Calculated properties

Crystal & System & Functional & Remark & Lattice constant a [Å] \\
\hline
rock salt GaN with Mg on 4.17% of the cation sites and Ge on 4.17% of the cation sites & stress-free, one quasi-random Ga44Mg2Ge2N48 cell & r²SCAN & not checked against measurements & 4.221 \\
rock-salt ZnO co-doped with 8.33 at.% Li and 8.33 at.% Sc (cation basis) & zero stress, one Zn40Li4Sc4O48 special quasirandom structure (SQS) & r2SCAN+rVV10 & not checked against measurements & 4.262 \\